Calculated properties

Formula  Symmetry  Case  Theory  Remark  Formation energy [eV/atom]  experiment
HfTiSi4  Pmma  -  PET-OMat-S (machine-learned potential)  -  -0.55  -
SrMg2Rh  R3m  -  hybrid DFT (HSE06)  doubtful: it includes the strain energy of another functional's geometry  -0.30  -
Sc6RhAs2  P-62m  -  TM  doubtful: it includes the strain energy of another functional's geometry  -0.88  -
La-Pt-Ni-Pd compound La2Pt2NiPd7  C2/m  -  DFT (r2SCAN)  -  -0.63  -
Zr2SSe2Te  Cm  -  rVV10  -  -1.28  -
hafnium cobalt silicide (Hf3Co2Si3)  Cmcm  -  DFT (r2SCAN)  -  -0.82  -
Ga2V2O7  C2/m  -  r2SCAN+rVV10  -  -2.36  -
Mn-Fe-Pt-Ni compound Mn4Fe2PtNi3  P4mm  -  DFT (r2SCAN)  doubtful: it relaxed to a cell whose proportions differ from the given one's by over 8%  -0.07  -
Ti-Ta-Nb-Mn compound Ti2TaNb3Mn6  I4mm  -  MACE-MPA-0 (machine-learned potential)  -  -0.24  -
Mg6ZnHgSe6Te2  Cm  -  DFT-PBEsol  -  -0.94  -
gadolinium nickel oxide (GdNiO3)  R-3c  -  DFT-PBEsol  -  -2.22  -
Ti15In6BiAs2  Fmmm  -  DFT-PBEsol  -  -0.32  -
Zr-Cu-Ga compound Zr4CuGa  P4/mcc  -  MACE-MPA-0 (machine-learned potential)  -  -0.28  -
lanthanum copper aluminum silicide (LaCuAlSi2)  I-4m2  -  PET-OMat-S (machine-learned potential)  -  -0.49  -
Ag2BaGeS4  I222  -  optB86b-vdW  doubtful: it includes the strain energy of another functional's geometry  -0.90  -
Mg-Zr-Sn compound MgZr2Sn  I4/mmm  -  MS1  doubtful: it includes the strain energy of another functional's geometry  -0.39  -
titanium selenide (TiSe)  P-6m2  -  DFT-PBEsol  -  -1.26  TiSe (phase not stated): formation enthalpy -222 kJ/mol, or -1.15 eV/atom (298.15 K, provisional value, uncertainty 42 kJ/mol, phase homogeneity range uncertain, calorimetry)
HgZnGe2P2As2  P1  -  DFT-PBEsol  -  -0.07  -
Eu-Ir-Sn compound EuIrSn2  Cmcm  -  DFT (r2SCAN)  -  -0.67  -
SrMg5  P6/mmm  -  DFT-PBEsol  -  -0.05  -
CaAlSi  I41md  -  hybrid DFT (HSE06)  doubtful: it includes the strain energy of another functional's geometry  -0.38  -
Sr-Pd-Ga compound SrPdGa2  R-3m  -  SevenNet-0 (machine-learned potential)  -  -0.63  -
VW3N4  Imm2  -  SevenNet-l3i5 (machine-learned potential)  -  -0.40  -
In5As2P2Sb  P1  -  DFT (r2SCAN)  -  -0.34  -
AgAlSe2  P42/m  -  DFT-PBEsol  -  -0.50  -
Sc-Zr-Cu compound ScZr4Cu  P4/mmm  -  DFT (LDA)  doubtful: it includes the strain energy of another functional's geometry  -0.03  -
strontium zinc oxide (SrZnO2)  Cmcm  -  DFT-PBEsol  -  -2.15  -
Ga4Zr8BC3  R-3m  -  DFT (r2SCAN)  -  -0.78  -
TlNaKPO4  I-4  -  DFT (r2SCAN)  -  -2.14  -
barium scandium copper selenide (BaScCuSe3)  Cmcm  -  BEEF-vdW  doubtful: it includes the strain energy of another functional's geometry  -1.51  -
LaAsP  P21/c  -  DFT (r2SCAN)  -  -1.24  -
lutetium indium iodide (LuInI6)  C2  isolated sheet, layer number N = 1  PET-MAD-S 1.6+D3(BJ) (machine-learned potential)  -  -1.29  -